DFT-PBEsol predicts that Ta3Nb2C5 [Immm] has an average DOS within approximately ±0.2 eV of the Fermi level of 0.328 states/eV per atom, a G_VRH of 225.4 GPa, a Hill Young's modulus EH of 552.5 GPa, a νH of 0.226, a longitudinal sound velocity vl (polycrystalline) of 7.299 km/s and a speed of sound (shear waves, polycrystal) of 4.345 km/s.
HSE12 gives Co2Al3 [P-3m1] an average DOS within approximately ±0.2 eV of the Fermi level of 0.439 states/eV per atom.
rev-vdW-DF2 gives 6R-TaS2 [R3m] an average DOS within approximately ±0.2 eV of the Fermi level of 0.577 states/eV per atom.
DFT-PBEsol gives Sc6CSb [R-3] (on the lattice of Ti6CSb) an average DOS within approximately ±0.2 eV of the Fermi level of 0.863 states/eV per atom.
DFT (r2SCAN) predicts that monoclinic Pd7Cu2 [#12] has an average DOS within approximately ±0.2 eV of the Fermi level of 1.220 states/eV per atom.
DFT (r2SCAN) predicts that B19 MoRh [Pmma] (+2% biaxial strain in the (100) plane) has an average DOS within approximately ±0.2 eV of the Fermi level of 0.841 states/eV per atom, a mean Fermi speed of 4.723 10⁵ m/s, a strain-induced change in total energy of 17.97 meV per atom and a mean in-plane normal stress in the tension-positive convention of 9.555 GPa.
hybrid DFT (HSE06) gives tetragonal NpRh2Si2 [#139] an average DOS within approximately ±0.2 eV of the Fermi level of 0.315 states/eV per atom, a spin polarisation near the Fermi level of 2.43 % and a highest spin magnetic moment among all atomic sites of 3.734 μ_B.
OFR2 gives CaCuO2 [Cmmm] (+3% biaxial strain in the (010) plane) an average DOS within approximately ±0.2 eV of the Fermi level of 0.271 states/eV per atom.